Relaxed structures from a DFT study of these cases:
- bis(ethylcyclopentadienyl)ruthenium adsorbed on a full inhibitor layer of butylsilane (bound by SiH3(nBu) → SiC4H11* + ½ H2; 6.1 per nm²) on bare Cu(111)
- the reaction Ru(EtCp)2 → C14H17Ru* + H* (by C-H scission; Ru(EtCp)2 = bis(ethylcyclopentadienyl)ruthenium) at a full inhibitor layer of butylsilane (bound by SiH3(nBu) → SiC4H11* + ½ H2; 6.1 per nm²) on bare Cu(111)
- the reaction Ru(EtCp)2 → Ru(EtCp)* + EtCp* (Ru(EtCp)2 = bis(ethylcyclopentadienyl)ruthenium) at a full inhibitor layer of butylsilane (bound by SiH3(nBu) → SiC4H11* + ½ H2; 6.1 per nm²) on bare Cu(111)
- the reaction [C4H10Si]H* + Ru(EtCp)2 → [C4H10Si]Ru(EtCp)* + EtCpH (Ru(EtCp)2 = bis(ethylcyclopentadienyl)ruthenium) at a full inhibitor layer of butylsilane (bound by SiH3(nBu) → SiC4H11* + ½ H2; 6.1 per nm²) on bare Cu(111)
- bis(ethylcyclopentadienyl)ruthenium adsorbed on a full inhibitor layer of butylsilane (bound by SiH3(nBu) → SiC4H11* + ½ H2; 6.1 per nm²), less one molecule per cell, on bare Cu(111)
- the reaction Ru(EtCp)2 → C14H17Ru* + H* (by C-H scission; Ru(EtCp)2 = bis(ethylcyclopentadienyl)ruthenium) at a full inhibitor layer of butylsilane (bound by SiH3(nBu) → SiC4H11* + ½ H2; 6.1 per nm²), less one molecule per cell, on bare Cu(111)
- the reaction Ru(EtCp)2 → Ru(EtCp)* + EtCp* (Ru(EtCp)2 = bis(ethylcyclopentadienyl)ruthenium) at a full inhibitor layer of butylsilane (bound by SiH3(nBu) → SiC4H11* + ½ H2; 6.1 per nm²), less one molecule per cell, on bare Cu(111)
- the reaction [C4H10Si]H* + Ru(EtCp)2 → [C4H10Si]Ru(EtCp)* + EtCpH (Ru(EtCp)2 = bis(ethylcyclopentadienyl)ruthenium) at a full inhibitor layer of butylsilane (bound by SiH3(nBu) → SiC4H11* + ½ H2; 6.1 per nm²), less one molecule per cell, on bare Cu(111)

They can include metastable forms and reference structures, such as a clean host or a free molecule. Learned potentials proposed many of the starting structures, and made any amorphous part.

A slab (C46Cu108H106RuSi8), relaxed in r2SCAN+rVV10 with the first 54 atoms held:
269
Lattice="13.0813 0 0 -6.5407 11.3288 0 0 0 32.5" pbc="T T F"
Cu 2.907 0 6
Cu 7.267 0 6
Cu 11.628 0 6
Cu 0.727 1.259 6
Cu 5.087 1.259 6
Cu 9.448 1.259 6
Cu -1.454 2.518 6
Cu 2.907 2.518 6
Cu 7.267 2.518 6
Cu 0.727 3.776 6
Cu 5.087 3.776 6
Cu 9.448 3.776 6
Cu -1.454 5.035 6
Cu 2.907 5.035 6
Cu 7.267 5.035 6
Cu -3.634 6.294 6
Cu 0.727 6.294 6
Cu 5.087 6.294 6
Cu -1.454 7.553 6
Cu 2.907 7.553 6
Cu 7.267 7.553 6
Cu -3.634 8.811 6
Cu 0.727 8.811 6
Cu 5.087 8.811 6
Cu -5.814 10.07 6
Cu -1.453 10.07 6
Cu 2.907 10.07 6
Cu 1.454 0 8.056
Cu 5.814 0 8.056
Cu 10.174 0 8.056
Cu -0.727 1.259 8.056
Cu 3.634 1.259 8.056
Cu 7.994 1.259 8.056
Cu 1.454 2.518 8.056
Cu 5.814 2.518 8.056
Cu 10.174 2.518 8.056
Cu -0.727 3.776 8.056
Cu 3.634 3.776 8.056
Cu 7.994 3.776 8.056
Cu -2.907 5.035 8.056
Cu 1.454 5.035 8.056
Cu 5.814 5.035 8.056
Cu -0.727 6.294 8.056
Cu 3.634 6.294 8.056
Cu 7.994 6.294 8.056
Cu -2.907 7.553 8.056
Cu 1.454 7.553 8.056
Cu 5.814 7.553 8.056
Cu -5.087 8.811 8.056
Cu -0.727 8.811 8.056
Cu 3.634 8.811 8.056
Cu -2.907 10.07 8.056
Cu 1.454 10.07 8.056
Cu 5.814 10.07 8.056
Cu 10.899 1.25 10.075
Cu 2.181 1.251 10.08
Cu 6.548 1.252 10.096
Cu -0.024 2.518 10.108
Cu 4.352 2.518 10.08
Cu 8.702 2.509 10.135
Cu 2.156 3.771 10.098
Cu 6.519 3.762 10.117
Cu 10.873 3.764 10.111
Cu 0.013 5.028 10.094
Cu 4.375 5.032 10.092
Cu 8.732 5.028 10.092
Cu -2.199 6.289 10.121
Cu 2.161 6.287 10.124
Cu 6.521 6.294 10.117
Cu -0.019 7.535 10.118
Cu 4.343 7.539 10.123
Cu 8.703 7.541 10.122
Cu -2.165 8.802 10.094
Cu 2.193 8.803 10.092
Cu 6.554 8.804 10.092
Cu -4.384 10.058 10.1
Cu -0.021 10.068 10.118
Cu 4.335 10.065 10.118
Cu -2.187 11.311 10.082
Cu 2.164 11.321 10.135
Cu 6.516 11.308 10.111
Cu 2.902 0.019 12.115
Cu 0.751 1.251 12.086
Cu 5.064 1.253 12.092
Cu 2.903 2.486 12.115
Cu -1.437 5.013 12.101
Cu 2.917 4.988 12.104
Cu 7.272 5.024 12.095
Cu -3.623 8.841 12.106
Cu 0.733 8.808 12.095
Cu 5.106 8.815 12.105
Cu 9.499 1.256 12.16
Cu -1.45 2.513 12.159
Cu 7.27 2.516 12.195
Cu 0.751 3.713 12.192
Cu 5.075 3.726 12.18
Cu 9.454 3.75 12.202
Cu -3.632 6.32 12.187
Cu 0.727 6.294 12.2
Cu 5.088 6.299 12.201
Cu -1.453 7.533 12.193
Cu 2.91 7.517 12.187
Cu 7.268 7.539 12.194
Cu -5.791 10.117 12.198
Cu -1.464 10.111 12.189
Cu 2.914 10.09 12.201
Cu 0.733 11.323 12.194
Cu 5.093 11.325 12.17
Si -0.179 4.957 14.037
Si 4.165 4.983 14.045
Si 8.512 5.041 14.035
Si -2.37 8.843 14.042
Si 1.98 8.794 14.03
Si 6.372 8.861 14.043
Si 6.239 1.248 14.061
Si 10.875 1.262 14.137
H 0.803 3.763 14.107
H 9.505 3.871 14.132
H 0.825 6.118 14.137
H -3.566 6.202 14.128
H 5.132 6.18 14.123
H 2.992 7.637 14.113
H -1.399 7.654 14.134
H 2.969 9.97 14.122
H -5.742 10.072 14.1
H 7.225 0.092 14.227
H 7.213 2.415 14.225
H 5.187 3.857 14.184
H 7.386 7.717 14.161
H -1.346 9.975 14.151
H 11.799 0.084 14.369
H -1.245 2.392 14.424
H 4.514 0.37 15.593
H 9.054 0.392 15.568
C 5.175 1.244 15.631
C 9.717 1.26 15.632
H 4.521 2.123 15.602
H 9.066 2.139 15.572
H -1.893 4.201 15.622
H -1.718 5.939 15.642
H 2.534 5.861 15.649
H 4.823 7.892 15.645
H 4.669 9.632 15.639
H 2.561 4.113 15.689
H 6.866 4.221 15.659
C -1.148 5.002 15.657
C 3.209 4.997 15.673
C 7.565 5.065 15.669
H 6.943 5.968 15.666
H 0.446 7.839 15.672
H -3.998 7.999 15.663
C 1.043 8.759 15.668
C 5.404 8.822 15.665
C -3.313 8.855 15.678
H 0.321 9.583 15.656
H -3.951 9.746 15.69
H 0.856 1.211 16.367
H 6.685 0.355 16.891
C 6.027 1.234 16.9
H 6.703 2.099 16.893
H 9.047 4.114 16.922
C -0.335 4.908 16.948
C 4.085 5.044 16.924
C 8.432 5.022 16.925
H 4.794 5.878 16.859
H 9.142 5.857 16.921
H -1.731 7.962 16.858
H 2.65 8.022 16.916
C -2.43 8.805 16.924
C 1.911 8.831 16.923
H 2.493 9.761 16.921
H 11.123 0.366 17.014
C 10.477 1.253 16.957
H 11.156 2.115 17.007
H 0.207 3.954 16.983
H 4.702 4.139 16.982
H 0.433 5.69 16.972
H 6.986 8.102 16.96
C 6.229 8.895 16.951
H -1.803 9.703 16.973
H 6.785 9.841 16.986
H 2.207 0.355 17.129
H 2.174 2.114 17.132
C 1.547 1.222 17.216
H 8.848 0.426 18.084
H 8.909 2.169 18.104
H -1.8 5.979 18.083
H 2.673 6.103 18.146
H 4.768 7.833 18.101
H 4.557 0.375 18.227
C 5.229 1.241 18.201
C 9.539 1.274 18.158
H 4.574 2.12 18.227
H -1.986 4.246 18.152
H 6.883 4.233 18.186
H 2.531 4.364 18.233
C -1.235 5.044 18.173
C 7.596 5.066 18.2
C 3.262 5.18 18.201
H 6.985 5.977 18.189
H -3.855 7.773 18.154
H 0.503 7.82 18.187
C -3.246 8.683 18.207
C 1.078 8.754 18.198
C 5.342 8.763 18.187
H 0.333 9.558 18.184
H 4.598 9.567 18.18
H -3.959 9.514 18.251
C 0.789 1.207 18.546
H 0.148 0.322 18.591
H 0.117 2.069 18.59
H 6.774 0.344 19.434
C 6.134 1.232 19.426
H 6.793 2.105 19.434
H -1.661 7.847 19.434
C 10.268 1.226 19.49
H 9.004 4.092 19.538
C -0.504 5.019 19.507
C 8.421 5.015 19.48
C 4.106 5.178 19.468
H 0.29 5.772 19.545
H 9.125 5.85 19.532
H 4.845 5.983 19.451
H 2.632 8.029 19.535
H 6.879 8.009 19.528
C -2.389 8.662 19.467
C 1.9 8.839 19.477
C 6.097 8.775 19.509
H 2.451 9.782 19.531
H 10.883 0.325 19.56
H 10.941 2.08 19.61
H 4.647 4.234 19.579
H -1.836 9.598 19.583
C 1.698 1.229 19.733
H -0.048 4.045 19.701
H 6.574 9.74 19.689
H 2.027 3.415 20.065
H -4.47 10.396 20.177
H 5.554 1.237 20.348
H 9.571 1.227 20.332
C 2.253 2.399 20.344
H -1.192 5.224 20.331
H 5.424 8.584 20.349
C 2.277 0.101 20.399
H 7.781 5.061 20.364
H 3.491 5.313 20.361
H -2.998 8.525 20.364
H 1.262 8.776 20.362
C 3.172 0.571 21.407
C 3.159 2 21.371
H 11.507 0.239 21.68
Ru 1.171 1.275 21.868
H -1.271 2.901 21.943
H 3.742 2.658 21.997
H -2.774 11.284 22.065
H 1.383 4.569 22.185
C 12.187 0.735 22.352
C -0.733 2.146 22.497
H -0.267 5.021 22.604
C 0.726 4.833 23.016
C -0.012 0.094 23.271
H 6.634 10.358 23.41
C 0.253 2.389 23.508
H 1.082 5.763 23.461
C 0.691 1.112 23.983
C 0.695 3.713 24.048
H 1.686 3.59 24.493
H 1.425 0.954 24.758
H 0.025 3.997 24.87

A slab (C32Cu108H88Si8), relaxed in r2SCAN+rVV10 with the first 54 atoms held:
236
Lattice="13.0813 0 0 -6.5407 11.3288 0 0 0 27.5" pbc="T T F"
Cu 2.907 0 6
Cu 7.267 0 6
Cu 11.628 0 6
Cu 0.727 1.259 6
Cu 5.087 1.259 6
Cu 9.448 1.259 6
Cu -1.454 2.518 6
Cu 2.907 2.518 6
Cu 7.267 2.518 6
Cu 0.727 3.776 6
Cu 5.087 3.776 6
Cu 9.448 3.776 6
Cu -1.454 5.035 6
Cu 2.907 5.035 6
Cu 7.267 5.035 6
Cu -3.634 6.294 6
Cu 0.727 6.294 6
Cu 5.087 6.294 6
Cu -1.454 7.553 6
Cu 2.907 7.553 6
Cu 7.267 7.553 6
Cu -3.634 8.811 6
Cu 0.727 8.811 6
Cu 5.087 8.811 6
Cu -5.814 10.07 6
Cu -1.453 10.07 6
Cu 2.907 10.07 6
Cu 1.454 0 8.055
Cu 5.814 0 8.055
Cu 10.174 0 8.055
Cu -0.727 1.259 8.055
Cu 3.634 1.259 8.055
Cu 7.994 1.259 8.055
Cu 1.454 2.518 8.055
Cu 5.814 2.518 8.055
Cu 10.174 2.518 8.055
Cu -0.727 3.776 8.055
Cu 3.634 3.776 8.055
Cu 7.994 3.776 8.055
Cu -2.907 5.035 8.055
Cu 1.454 5.035 8.055
Cu 5.814 5.035 8.055
Cu -0.727 6.294 8.055
Cu 3.634 6.294 8.055
Cu 7.994 6.294 8.055
Cu -2.907 7.553 8.055
Cu 1.454 7.553 8.055
Cu 5.814 7.553 8.055
Cu -5.087 8.811 8.055
Cu -0.727 8.811 8.055
Cu 3.634 8.811 8.055
Cu -2.907 10.07 8.055
Cu 1.454 10.07 8.055
Cu 5.814 10.07 8.055
Cu 2.179 1.25 10.077
Cu 6.547 1.252 10.076
Cu 10.905 1.251 10.099
Cu -0.026 2.521 10.119
Cu 4.36 2.514 10.09
Cu 8.699 2.51 10.112
Cu 2.156 3.769 10.1
Cu 6.521 3.766 10.116
Cu 10.873 3.762 10.112
Cu 0.013 5.028 10.098
Cu 4.373 5.032 10.089
Cu 8.73 5.03 10.094
Cu -2.202 6.287 10.111
Cu 2.163 6.285 10.129
Cu 6.523 6.287 10.124
Cu -0.015 7.538 10.116
Cu 4.342 7.537 10.116
Cu 8.705 7.539 10.123
Cu -2.165 8.805 10.086
Cu 2.194 8.803 10.093
Cu 6.556 8.803 10.089
Cu -4.382 10.059 10.098
Cu -0.019 10.068 10.117
Cu 4.332 10.069 10.121
Cu -2.178 11.313 10.096
Cu 2.161 11.319 10.12
Cu 6.513 11.307 10.119
Cu 2.917 0.021 12.11
Cu 0.758 1.253 12.083
Cu 5.107 1.256 12.122
Cu 9.455 1.263 12.133
Cu 2.917 2.485 12.109
Cu -1.447 5.023 12.093
Cu 2.927 4.99 12.113
Cu 7.281 5.002 12.122
Cu -3.615 8.831 12.098
Cu 0.731 8.825 12.104
Cu 5.098 8.808 12.086
Cu 7.254 0.022 12.183
Cu -1.447 2.54 12.185
Cu 7.252 2.494 12.181
Cu 0.765 3.722 12.203
Cu 5.083 3.736 12.18
Cu 9.43 3.746 12.185
Cu -3.634 6.306 12.199
Cu 0.727 6.309 12.196
Cu 5.089 6.298 12.195
Cu -1.457 7.531 12.165
Cu 2.909 7.526 12.186
Cu 7.268 7.529 12.181
Cu -5.775 10.113 12.194
Cu -1.455 10.103 12.199
Cu 2.892 10.1 12.205
Cu 5.097 11.308 12.196
Si -0.194 4.98 14.022
Si -2.362 8.838 14.037
Si 1.974 8.787 14.046
Si 6.363 8.853 14.008
H -5.725 10.054 14.046
H 11.752 0.098 14.109
Si 10.744 1.264 14.059
H 0.821 3.801 14.068
Si 4.189 4.985 14.059
Si 8.53 5.043 14.082
H -3.561 6.225 14.117
H 0.796 6.157 14.106
H 5.107 6.216 14.135
H 2.984 7.624 14.108
H 7.361 7.695 14.133
H -1.294 9.941 14.107
Si 6.297 1.272 14.193
H -1.323 2.406 14.172
H 5.242 3.896 14.218
H -1.45 7.63 14.219
H 2.959 9.958 14.166
H 9.505 3.896 14.293
H 7.135 0.102 14.623
H 7.157 2.419 14.649
H 4.015 1.957 14.865
H 4.324 0.294 15.298
C 4.759 1.299 15.324
H 2.367 5.639 15.594
H 6.799 5.946 15.601
H 4.786 7.988 15.647
H -4.199 8.334 15.605
C 5.419 8.883 15.639
C -3.344 9.015 15.637
H 4.728 9.732 15.604
H -3.769 10.027 15.638
H 9.175 0.351 15.711
C 9.856 1.211 15.727
H 2.764 3.942 15.736
H -1.74 4.083 15.697
C 3.208 4.944 15.674
C -1.099 4.971 15.68
C 7.56 5.165 15.701
H -1.781 5.83 15.671
H 0.333 7.904 15.653
C 1.047 8.733 15.692
H 0.448 9.648 15.744
H 9.218 2.099 15.789
H 7.012 4.222 15.801
H 11.505 0.291 16.773
C 5.016 1.721 16.771
H 5.464 2.721 16.791
H -1.564 9.321 16.828
C 10.802 1.117 16.927
H 0.464 4.149 16.931
H 4.942 4.628 16.931
C -0.214 5.01 16.925
C 4.035 5.238 16.925
C 8.41 5.41 16.947
H 0.429 5.897 16.9
H 4.386 6.276 16.901
H 8.912 6.383 16.874
H -2.225 7.717 16.947
H 2.506 7.682 16.896
H 6.954 8.083 16.934
C 1.935 8.617 16.93
C -2.51 8.775 16.895
C 6.273 8.942 16.904
H 2.682 9.419 16.932
H 6.915 9.831 16.884
H 11.419 2.023 16.987
H 9.212 4.666 17.011
H 6.924 0.79 17.157
H 4.052 1.813 17.292
H -0.997 11.077 17.417
C 5.905 0.771 17.562
H 8.483 2.37 17.955
H 6.747 6.077 18.134
H 4.74 9.811 18.127
H -3.521 10.228 18.111
H 9.416 0.033 18.164
H 2.843 3.98 18.193
H -1.665 4.114 18.211
C -1.041 5.013 18.206
C 3.261 4.994 18.215
C 7.577 5.367 18.225
H -1.74 5.857 18.181
H 0.358 7.895 18.199
H 4.782 8.069 18.18
H -4.177 8.615 18.236
C 1.125 8.679 18.221
C 5.423 8.957 18.171
C -3.236 9.171 18.175
H 0.581 9.629 18.245
C 10.069 0.91 18.254
H 7.112 4.378 18.31
H 2.399 5.668 18.25
C 9.246 2.111 18.693
H 9.886 2.985 18.827
H 10.8 0.67 19.034
C 5.917 1.098 19.049
H 6.239 2.128 19.222
H 8.821 6.67 19.435
C -2.408 8.934 19.431
H -1.503 9.545 19.427
H 4.916 0.99 19.475
H 0.49 4.23 19.53
H 4.931 4.445 19.482
C -0.213 5.065 19.483
C 4.111 5.167 19.467
C 8.378 5.672 19.483
H 0.368 5.988 19.544
H 4.554 6.166 19.513
H 2.515 7.598 19.494
H -2.095 7.889 19.506
C 1.969 8.544 19.481
C 6.238 9.02 19.453
H 2.709 9.347 19.548
H 6.874 9.91 19.471
H 6.591 0.441 19.605
H 8.739 1.925 19.641
H 9.196 4.96 19.615
H 6.889 8.148 19.552
H 5.593 9.052 20.334
H -2.971 9.179 20.335
H -0.85 5.018 20.369
H 3.521 5.022 20.374
H 7.75 5.63 20.376
H 1.35 8.584 20.38

A slab (C46Cu108H106RuSi8), relaxed in r2SCAN+rVV10 with the first 54 atoms held:
269
Lattice="13.0813 0 0 -6.5407 11.3288 0 0 0 32.5" pbc="T T F"
Cu 2.907 0 6
Cu 7.267 0 6
Cu 11.628 0 6
Cu 0.727 1.259 6
Cu 5.087 1.259 6
Cu 9.448 1.259 6
Cu -1.454 2.518 6
Cu 2.907 2.518 6
Cu 7.267 2.518 6
Cu 0.727 3.776 6
Cu 5.087 3.776 6
Cu 9.448 3.776 6
Cu -1.454 5.035 6
Cu 2.907 5.035 6
Cu 7.267 5.035 6
Cu -3.634 6.294 6
Cu 0.727 6.294 6
Cu 5.087 6.294 6
Cu -1.454 7.553 6
Cu 2.907 7.553 6
Cu 7.267 7.553 6
Cu -3.634 8.811 6
Cu 0.727 8.811 6
Cu 5.087 8.811 6
Cu -5.814 10.07 6
Cu -1.453 10.07 6
Cu 2.907 10.07 6
Cu 1.454 0 8.056
Cu 5.814 0 8.056
Cu 10.174 0 8.056
Cu -0.727 1.259 8.056
Cu 3.634 1.259 8.056
Cu 7.994 1.259 8.056
Cu 1.454 2.518 8.056
Cu 5.814 2.518 8.056
Cu 10.174 2.518 8.056
Cu -0.727 3.776 8.056
Cu 3.634 3.776 8.056
Cu 7.994 3.776 8.056
Cu -2.907 5.035 8.056
Cu 1.454 5.035 8.056
Cu 5.814 5.035 8.056
Cu -0.727 6.294 8.056
Cu 3.634 6.294 8.056
Cu 7.994 6.294 8.056
Cu -2.907 7.553 8.056
Cu 1.454 7.553 8.056
Cu 5.814 7.553 8.056
Cu -5.087 8.811 8.056
Cu -0.727 8.811 8.056
Cu 3.634 8.811 8.056
Cu -2.907 10.07 8.056
Cu 1.454 10.07 8.056
Cu 5.814 10.07 8.056
Cu 13.069 0 10.079
Cu 2.196 1.272 10.097
Cu 6.539 1.254 10.114
Cu 10.912 1.255 10.068
Cu -0.004 2.514 10.12
Cu 4.317 2.504 10.124
Cu 8.687 2.519 10.11
Cu 6.502 3.761 10.111
Cu 10.876 3.772 10.098
Cu 0.02 5.024 10.082
Cu 4.363 5.026 10.098
Cu 8.726 5.037 10.09
Cu -2.204 6.302 10.113
Cu 2.172 6.268 10.139
Cu 6.511 6.296 10.125
Cu -0.022 7.537 10.111
Cu 4.347 7.528 10.141
Cu 8.697 7.552 10.138
Cu -2.166 8.802 10.095
Cu 2.197 8.793 10.088
Cu 6.554 8.805 10.08
Cu -4.358 10.059 10.079
Cu -0.023 10.07 10.105
Cu 4.348 10.054 10.105
Cu -2.203 11.326 10.105
Cu 2.151 11.312 10.106
Cu 2.176 3.741 10.151
Cu 0.759 1.273 12.123
Cu 5.032 1.257 12.137
Cu 9.477 1.258 12.068
Cu -1.425 2.561 12.141
Cu 7.255 5.025 12.087
Cu -1.442 5.061 12.072
Cu -3.605 8.837 12.138
Cu 0.728 8.821 12.079
Cu 5.135 8.793 12.123
Cu -5.806 10.059 12.115
Cu 5.111 11.287 12.121
Cu 2.897 0.021 12.16
Cu 7.252 2.55 12.187
Cu 5.016 3.707 12.157
Cu 0.743 3.755 12.184
Cu 9.46 3.752 12.167
Cu 2.922 4.956 12.155
Cu -3.636 6.32 12.187
Cu 0.744 6.318 12.173
Cu 5.08 6.259 12.239
Cu 2.925 7.522 12.192
Cu 7.267 7.543 12.214
Cu -1.444 7.56 12.213
Cu -1.476 10.116 12.164
Cu 2.932 10.091 12.166
Cu 0.736 11.304 12.19
Cu 2.803 2.46 12.872
H -5.115 11.324 12.976
Si 10.873 1.251 13.923
H 7.395 0.108 13.994
H 11.867 0.087 14.047
Si 6.342 1.256 14.017
H -1.219 2.438 13.981
H 7.359 2.434 14.008
Si 8.511 5.002 14.007
Si -0.192 5.072 14.005
Si 1.983 8.849 13.999
H 0.787 3.892 14.095
H 9.533 3.854 14.078
Si 4.159 4.961 14.137
H 5.164 6.147 14.075
H 0.82 6.223 14.111
H 9.509 6.175 14.07
H -1.303 7.693 14.089
H 2.983 7.676 14.059
Si -2.352 8.827 14.102
Si 6.395 8.812 14.121
H 3.01 9.998 14.053
H 7.335 7.601 14.186
H -1.431 10.002 14.357
H 5.113 3.87 14.537
H 7.334 9.905 14.534
H 3.051 0.835 14.809
C 2.507 1.786 14.809
H 3.177 2.531 15.254
H 0.658 0.781 15.406
C 9.943 1.289 15.527
H 9.237 2.123 15.478
H 9.332 0.382 15.563
H -1.863 4.242 15.586
H 6.887 4.164 15.64
C -1.179 5.098 15.609
H -1.816 5.988 15.583
H 2.702 6.282 15.636
H 4.688 7.796 15.635
H 0.331 9.666 15.618
C 1.264 1.634 15.726
H 0.628 2.521 15.678
C 7.599 4.995 15.659
C 3.177 5.3 15.73
H 6.989 5.905 15.682
H -3.786 7.611 15.691
H 0.515 7.934 15.713
C -3.271 8.576 15.741
C 5.309 8.696 15.665
C 1.083 8.871 15.66
H 4.624 9.551 15.656
C 5.742 1.232 15.807
H 2.356 4.577 15.787
H -4.066 9.325 15.779
H 5.113 0.346 15.949
H 5.077 2.089 15.951
H 7.517 0.403 16.734
H 7.483 2.153 16.683
H 11.414 2.316 16.744
H 11.534 0.575 16.823
C 10.811 1.399 16.773
C 6.861 1.27 16.851
H 9.08 3.998 16.879
H 0.27 4.174 16.918
C 8.475 4.911 16.906
C -0.35 5.076 16.89
H 9.195 5.735 16.916
H 0.348 5.923 16.907
H 4.937 5.851 16.874
H -1.546 7.947 16.889
H 6.865 7.874 16.924
H 2.73 8.256 16.913
C 6.177 8.73 16.922
C 1.958 9.028 16.902
H 6.811 9.622 16.898
H 2.504 9.978 16.861
C 4.036 5.237 16.996
C -2.382 8.65 16.986
C 1.8 1.42 17.126
H 4.398 4.211 17.144
H -1.923 9.644 17.054
H -4.499 10.552 17.214
C 2.29 0.185 17.628
H 2.18 3.485 17.838
H 9.154 2.147 17.891
H 9.405 0.432 18.047
C 9.93 1.391 18.008
C 2.363 2.433 17.956
H -1.938 4.276 18.077
C -1.227 5.105 18.133
H -1.833 6.014 18.122
H 3.02 6.751 18.124
C 6.251 1.303 18.242
H 6.934 4.104 18.166
C 7.643 4.941 18.185
H 7.027 5.847 18.176
H -3.622 7.376 18.192
H 4.659 7.926 18.209
H 0.582 8.024 18.208
C 5.385 8.741 18.222
C 1.141 8.967 18.189
H 0.382 9.758 18.161
H 5.593 0.437 18.313
H 5.591 2.171 18.267
C 3.3 5.704 18.252
C -3.133 8.351 18.284
H 4.803 9.669 18.278
H 2.348 5.178 18.358
H -3.947 9.066 18.418
C 3.278 0.432 18.626
C 3.331 1.849 18.828
H -2.67 11.018 19.134
H 11.576 0.982 19.295
C 10.694 1.618 19.285
H 11.055 2.646 19.344
H 0.152 4.08 19.438
C -0.426 5.009 19.421
H 6.863 7.689 19.412
C 6.291 8.621 19.436
H 7.004 9.448 19.448
H 7.79 0.459 19.537
C 7.136 1.329 19.478
H 7.759 2.221 19.53
H 3.973 2.372 19.519
H 9.103 4.006 19.497
C 8.467 4.894 19.465
C 4.121 5.537 19.523
H 0.276 5.844 19.516
H 5.049 6.109 19.474
H -1.487 7.577 19.485
C -2.245 8.361 19.523
C 1.968 9.093 19.463
H 2.576 10.002 19.456
Ru 1.536 1.102 19.599
H 9.123 5.763 19.551
H 2.652 8.251 19.584
H -1.708 9.309 19.625
H 4.393 4.49 19.676
H 10.094 1.416 20.176
H 7.823 4.874 20.348
H -1.074 5.022 20.303
H 1.326 9.13 20.346
H 6.506 1.322 20.372
H 3.569 5.87 20.405
H -2.832 8.213 20.432
H 5.727 8.641 20.372
H 5.643 11.087 20.785
C -0.014 0.325 21.027
H -0.732 2.444 21.045
C 0.074 1.74 21.166
H 1.505 4.189 21.22
H -5.013 10.053 21.295
C -5.273 11.101 21.301
C 1.412 2.084 21.528
C 2.148 0.854 21.616
H 3.012 3.461 21.74
H 3.195 0.769 21.872
C 1.929 3.438 21.89
C 1.602 3.798 23.341
H 0.523 3.814 23.501
H 1.999 4.782 23.6
H 2.029 3.067 24.03
